Simulation summary

Pd4 Sb1 Sn1 [#99] by r2SCAN => lowest ω_opt(Γ) (< 0 if imaginary) 52.80 1/cm
Ga1 Ge1 Mg4 Pt2 [#187] by MACE-MPA-0 (machine-learned potential) => lowest ω_opt(Γ) (< 0 if imaginary) 64.25 1/cm
Ag1 Cu7 [#187] by SevenNet-0 (machine-learned potential) => lowest ω_opt(Γ) (< 0 if imaginary) -76.24 1/cm
Mo1 Nb1 Se6 W1 [#156] by rVV10 => lowest ω_opt(Γ) (< 0 if imaginary) 19.42 1/cm
As1 H4 K1 [#5] by PBEsol => lowest ω_opt(Γ) (< 0 if imaginary) 38.89 1/cm, one-third of the trace of the high-frequency dielectric tensor 4.322, mean long-wavelength refractive index 2.079
K1 Lu1 Te4 [#125] by PET-OMat-S (machine-learned potential) => lowest ω_opt(Γ) (< 0 if imaginary) 28.81 1/cm
Hf4 Ni3 Zn1 [#123] by SevenNet-l3i5 (machine-learned potential) => lowest ω_opt(Γ) (< 0 if imaginary) 30.94 1/cm
Ni1 O6 Sr1 Ta1 Y1 [#216] by SevenNet-0 (machine-learned potential) => lowest ω_opt(Γ) (< 0 if imaginary) -279.4 1/cm
Fe3 Ni2 Pd2 Pt1 [#38] by PET-OMat-S (machine-learned potential) => lowest ω_opt(Γ) (< 0 if imaginary) 90.55 1/cm
Ni3 W4 [#191] by PBEsol => lowest ω_opt(Γ) (< 0 if imaginary) 49.08 1/cm
Al1 Ni1 Ti1 [#194] by PET-OMat-S (machine-learned potential) => lowest ω_opt(Γ) (< 0 if imaginary) 63.48 1/cm
Mo1 S3 Se1 W1, two-dimensional (2D) nanosheet, in-plane uniaxial ε = +1%, ⊥ shortest lattice translation by Stillinger-Weber (force field) => lowest ω_opt(Γ) (< 0 if imaginary) 129.7 1/cm